* non-crystalline SiO2 with free OH, rearranged, then with added HF at an areal density of 0.7 nm⁻², recoil ejection of F from the surface, topmost F, bonded to 1 surface Si atom, initial velocity along the outward normal, 1.45 nm² supercell, T = 0 K: RPBE on r2SCAN geometries (remark: not checked against measurements; a learned potential made the glass) energy to remove a neutral F atom to infinity without relaxation 6.75 eV
* initially clean Mo(110) with 1.2 Br atoms added per nm², recoil ejection of Br from the surface, Br recoil perpendicular to and away from the surface, outermost site, 3 Br–Mo surface bonds, cell area 0.84 nm², 0 K: r2SCAN+rVV10 on r2SCAN geometries (remark: the same calculation in r2SCAN missed its lab check on differences between elements' cohesive energies) energy to remove a neutral Br atom to infinity without relaxation 4.32 eV
* Si0.5Ge0.5(100)-(2×1), with one H on each dimer atom, then modified (added HCl: 3.3 per nm²), recoil ejection of SiHCl from the surface, kick along the outward normal to the group SiHCl as a whole, which has 2 Si-Ge bonds to the surface and whose Si lies 3.49 Å below the highest atom, 1.22 nm² cell at 0 K: r2SCAN+rVV10 on r2SCAN geometries (remark: not checked against measurements) energy required to fully detach neutral SiHCl without re-optimisation of either fragment 4.34 eV
* Si(110), with one H on each top Si atom, recoil ejection of H from the surface, kick 25° from the outward normal at a random open azimuth to the H atom, which has 1 H-Si bond to the surface and is outermost, 1.25 nm² cell at 0 K: RPBE on r2SCAN geometries (remark: the same calculation in r2SCAN missed its lab check on differences between elements' cohesive energies) energy to remove a neutral H atom to infinity without relaxation 3.33 eV
* initially adsorbate-free GaAs(110) slab with Cl added at an areal density of 1.5 nm⁻², recoil ejection of Cl from the surface, topmost Cl, bonded to 1 surface Ga atom, initial velocity along the outward normal, 1.35 nm² supercell, T = 0 K: r2SCAN+rVV10 on r2SCAN geometries (remark: not checked against measurements) energy to remove a neutral Cl atom to infinity without relaxation 4.18 eV
* initially clean Cu(110) with 2.8 Br atoms added per nm², recoil ejection of Br from the surface, Br recoil perpendicular to and away from the surface, outermost site, 2 Br–Cu surface bonds, cell area 0.72 nm², 0 K: r2SCAN+rVV10 on r2SCAN geometries (remark: the same calculation in r2SCAN missed its lab check on differences between elements' cohesive energies) energy to remove a neutral Br atom to infinity without relaxation 3.60 eV
* bare a-Al2O3, recoil ejection of Al from the surface, PKA: Al with 4 Al–O bonds to the surface, depth from topmost atom: 1.23 Å, direction: outward normal, cell: 1.11 nm², temperature: 0 K: r²SCAN (remark: not checked against measurements; a learned potential made the glass) energy to remove a neutral Al atom to infinity without relaxation 15.32 eV
* hydroxylated monoclinic ZrO2(001), with 7.5 bridging OH per nm², recoil ejection of OH from the surface, kick along the outward normal to the group OH as a whole, which has 2 O-Zr bonds to the surface and whose O lies 0.48 Å below the highest atom, 1.07 nm² cell at 0 K: HSE06 on r2SCAN geometries (remark: not checked against measurements) energy required to fully detach neutral OH without re-optimisation of either fragment 5.68 eV
* bare (110)-oriented In0.5Ga0.5As surface, recoil ejection of In from the surface, recoil of an In lying 0.71 Å below the topmost atom (3 In-As bonds to the surface) at 50° to the outward normal, random open azimuth, 1.46 nm² supercell at 0 K: r2SCAN+rVV10 on r2SCAN geometries (remark: not checked against measurements) energy to remove a neutral In atom to infinity without relaxation 5.56 eV
* reconstructed clean m-HfO2(001) surface, recoil ejection of O from the surface, PKA: O with 4 O–Hf bonds to the surface, depth from topmost atom: 2.13 Å, direction: outward normal, cell: 1.06 nm², temperature: 0 K: r2SCAN+rVV10 on r2SCAN geometries (remark: not checked against measurements) energy to remove a neutral O atom to infinity without relaxation 9.82 eV
* clean Ge(100)-p(2×2) buckled-dimer surface after addition of 1.6 HF per nm², recoil ejection of GeF from the surface, recoil group: whole GeF, direction: outward normal, Ge-Ge bonds to surface: 3, depth of group's Ge below highest atom: 1.68 Å, cell: 1.28 nm², temperature: 0 K: r2SCAN+rVV10 on r2SCAN geometries (remark: the same calculation in r2SCAN missed its lab check on differences between elements' cohesive energies) energy required to fully detach neutral GeF without re-optimisation of either fragment 5.09 eV
* initially clean Al(111) with 7.3 Br atoms added per nm², recoil ejection of AlBr2 from the surface, entire AlBr2 fragment knocked perpendicularly away from the surface, initially held by 2 Al–Br bonds with its Al atom 1.27 Å lower than the highest atom, lateral cell area 0.83 nm², 0 K: PBEsol on r2SCAN geometries (remark: the same calculation in r2SCAN missed its lab check on differences between elements' cohesive energies) energy required to fully detach neutral AlBr2 without re-optimisation of either fragment 3.19 eV
* initially bare W(110), then modified (added F: 7.1 per nm²), recoil ejection of WF from the surface, kick along the outward normal to the group WF as a whole with ligands that it shared with its neighbours, which has 10 W-W, 1 W-F and 1 F-W bonds to the surface and whose W lies 1.55 Å below the highest atom, 0.85 nm² cell at 0 K: r²SCAN (remark: this method missed its lab check on differences between elements' cohesive energies) energy required to fully detach neutral WF without re-optimisation of either fragment 9.78 eV
* bare Nb(100), recoil ejection of Nb from the surface, kick along the outward normal to the Nb atom, which has 9 Nb-Nb bonds to the surface and is outermost, 0.87 nm² cell at 0 K: r2SCAN+rVV10 on r2SCAN geometries (remark: the same calculation in r2SCAN missed its lab check on differences between elements' cohesive energies) energy to remove a neutral Nb atom to infinity without relaxation 7.34 eV
* monolayer of MoS2, then modified (S replaced by 2 O: 2.9 per nm²), recoil ejection of S from the surface, PKA: S with 4 S–Mo bonds to the surface, depth from topmost atom: 2.17 Å, direction: outward normal, cell: 1.40 nm², temperature: 0 K: RPBE on r2SCAN geometries (remark: not checked against measurements) energy to remove a neutral S atom to infinity without relaxation 5.06 eV
* restructured form of amorphous InGaZnO4 with OH, recoil ejection of Ga from the surface, PKA: Ga with 4 Ga–O bonds to the surface, depth from topmost atom: 1.74 Å, direction: outward normal, cell: 1.16 nm², temperature: 0 K: RPBE on r2SCAN geometries (remark: not checked against measurements; a learned potential made the glass) energy to remove a neutral Ga atom to infinity without relaxation 10.07 eV